Formula  Space group  Case  Functional  Remark  Substitution energy [eV]
GaIn3O6  R3  Si substituting for In (site 2 of 3), 1 in 12  r²SCAN  -  -1.14
Bi2Se  P-3m1  Te substituting for Se (6-fold site), 1 in 12  PBEsol  -  0.33
Sn<sub>2</sub>GeSi  #156  P<sub>Si</sub> defect (next to 4 Sn), substituted fraction x = 1/8  PBEsol  -  0.17
SnCSi  P3m1  Al substituting for Sn (4-fold site), 1 in 8  PBEsol  -  -1.26
SnGe<sub>3</sub>  #160  B<sub>Ge</sub> defect (next to 1 Ge and 3 Sn), substituted fraction x = 1/21  PBE  doubtful: it includes the strain energy of another functional's geometry  0.90
Ga<sub>3</sub>Al<sub>2</sub>Sb<sub>5</sub>  #8  Zn<sub>Al</sub> defect (site 2 of 2), substituted fraction x = 1/6  PBE  doubtful  0.37
Ge3Si7  Cm  Sb substituting for Ge (site 1 of 3), 1 in 9  LDA  doubtful: it includes the strain energy of another functional's geometry  0.91
NbP  #109  W<sub>Nb</sub> defect, substituted fraction x = 1/18  AM05  doubtful: it includes the strain energy of another functional's geometry  1.06
NbWSe<sub>3</sub>Te  #156  Bi<sub>Nb</sub> defect, substituted fraction x = 1/4  r²SCAN  doubtful: it includes the strain energy of another functional's geometry  4.04
delta-MoN  #186  Sb<sub>Mo</sub> defect (site 2 of 2), substituted fraction x = 1/16  PET-OMat-S (machine-learned potential)  -  5.26
Ga<sub>3</sub>Al<sub>3</sub>AsSb<sub>5</sub>  #1  Se<sub>Sb</sub> defect (site 3 of 5), substituted fraction x = 1/10  PBE  doubtful: it includes the strain energy of another functional's geometry  -0.43
In<sub>5</sub>BN<sub>6</sub>  #157  Cd<sub>In</sub> defect (site 2 of 2), substituted fraction x = 1/15  PET-OMAD-S (machine-learned potential)  -  1.20
Ti<sub>2</sub>TaVSi<sub>4</sub>  #25  Nb<sub>V</sub> defect, substituted fraction x = 1/4  MACE-MPA-0 (machine-learned potential)  -  -0.19
TaNbN2  Imm2  Ti substituting for Ta, 1 in 9  PBEsol  doubtful: it includes the strain energy of another functional's geometry  -0.66
Ni<sub>4</sub>AuCuSn<sub>2</sub>  #166  Li<sub>Ni</sub> defect (next to 3 Au, 1 Cu, 6 Ni and 4 Sn), substituted fraction x = 1/16  SevenNet-l3i5 (machine-learned potential)  -  -0.62
In<sub>2</sub>GaAs<sub>3</sub>  #156  Pb<sub>Ga</sub> defect (site 1 of 2), substituted fraction x = 1/6  SevenNet-0 (machine-learned potential)  -  0.70